DFT results

When Fe3CoPdNi (Amm2) is calculated with MACE-MPA-0 (machine-learned potential), the lowest optical-branch frequency at the BZ center (negative for an imaginary mode) is 128.5 cm^-1.
When tetragonal ordered W0.5Mo0.5Si2 (I4_1/amd) is calculated with MACE-MPA-0 (machine-learned potential), the lowest optical-branch frequency at the BZ center (negative for an imaginary mode) is 126.7 cm^-1.
We ran PET-OMat-S (machine-learned potential) on orthorhombic ordered Hf0.5Ti0.5Si2 (F222) and found that its lowest optical-branch frequency at the BZ center (negative for an imaginary mode) is 152.4 cm^-1.
When tetragonal Al2 Mn1 Mo3 (P4mm) is calculated with PBEsol, the lowest optical-branch frequency at the BZ center (negative for an imaginary mode) is 113.0 cm^-1.
When AlNbAs2Br2 (Pm) is calculated with PBE+D3(BJ), the lowest optical-branch frequency at the BZ center (negative for an imaginary mode) is 47.87 cm^-1.
When VWN2 (Imm2) is calculated with PBE, the lowest optical-branch frequency at the BZ center (negative for an imaginary mode) is 235.0 cm^-1.
We ran PET-MAD-S 1.6+D3(BJ) (machine-learned potential) on monoclinic Pt1 S4 Sn1 (P2/m) and found that its lowest optical-branch frequency at the BZ center (negative for an imaginary mode) is 102.1 cm^-1.
When hexagonal ordered Mg0.5Zn0.5Se (P6_3mc) is calculated with PET-OMAD-S (machine-learned potential), the lowest optical-branch frequency at the BZ center (negative for an imaginary mode) is 31.75 cm^-1.
We ran PET-OMat-S (machine-learned potential) on trigonal Au1 Ga1 Te2 (P3m1) and found that its lowest optical-branch frequency at the BZ center (negative for an imaginary mode) is 27.60 cm^-1.
When monoclinic Ge2 Si4 W3 (C2/m) is calculated with PET-MAD-S 1.6 (machine-learned potential), the lowest optical-branch frequency at the BZ center (negative for an imaginary mode) is 151.1 cm^-1.
We ran PBEsol on MgCdZn2Te4 (Cm) and found that its lowest optical-branch frequency at the BZ center (negative for an imaginary mode) is 32.49 cm^-1.
We ran PET-OMat-S (machine-learned potential) on trigonal B3 N2 P1 (P3m1) and found that its lowest optical-branch frequency at the BZ center (negative for an imaginary mode) is 237.0 cm^-1.